Simulation summary

Calculations on tetragonal ordered LaHg0.75Zn0.25 in P4/mmm (P = 8 GPa) with HISS yield a volume of 26 Å³ per atom. Calculations on orthorhombic Ca2 Cd1 O3 in Immm with optB88-vdW yield a computed smallest direct gap of 2.529 eV. With PBEsol, we obtain for In2AlGaP2Sb2 in Cm (-0.8% biaxial strain in the (010) plane) a lowest optical phonon at the zone centre (negative if imaginary) of 37.43 cm⁻¹. With PBEsol, we obtain for trigonal Co1 Mn2 in P-3m1 (remark: doubtful) a bulk modulus of 191 GPa. With PET-OMAD-S (machine-learned potential), we obtain for TaVCu6Zn4 in I4/mmm a volume of 13 Å³ per atom. With MACE-MPA-0 (machine-learned potential), we obtain for tetragonal Cd1 Pt2 Sc1 in I-4m2 a volume of 17 Å³ per atom. Calculations on tetragonal Au2 Ni1 O2 Se2 Sr2 in I4/mmm with PET-OMat-S (machine-learned potential) yield a volume of 18 Å³ per atom. Calculations on monoclinic As1 Na1 S2 in Pm with LDA (remark: doubtful: it includes the strain energy of another functional's geometry) yield an energy of formation of -0.7 eV per atom. Calculations on orthorhombic C1 La1 Sc1 in Pmmn with PET-OMat-S (machine-learned potential) yield a lowest optical phonon at the zone centre (negative if imaginary) of 54.88 cm⁻¹. With SevenNet-0 (machine-learned potential), we obtain for tetragonal Ag1 Ga1 Mg6 in I4/mmm an elastic constant C44 of 11.80 GPa, a Poisson's ratio (Hill average) of 0.398, a longitudinal speed of sound in a polycrystal of 4.110 km/s, a transverse speed of sound in a polycrystal of 1.689 km/s and an elastic Debye temperature of 206.6 K. Calculations on hexagonal Cd1 P1 Rb1 in P63/mmc with PBEsol (remark: doubtful: the gap is so narrow that the bands may be inverted) yield a mean electron mass of 0.04 electron masses. Calculations on LiGaO2 in I-42d with r2SCAN yield an energy of formation of -2.2 eV per atom.